Computed values

At the DFT (PBEsol) level, CsKSb2SSe3 in P1 (-2.25% biaxial strain in the (001) plane) shows a lowest ω_opt(Γ) (< 0 if imaginary) of 26.26 cm-1, a mean electronic dielectric constant ε∞ of 6.144 and a directionally averaged long-wavelength refractive index of 2.479.
According to SevenNet-0 (machine-learned potential), AuFeO2 in R-3m has a lowest ω_opt(Γ) (< 0 if imaginary) of 81.34 cm-1.